Computed values

Q: What does HSE06+D3(BJ)-ATM give for orthorhombic BaSrHf₂O₆ (space group Imm2) (at 5 GPa)?
A: The calculated energy gap is 5.58 eV.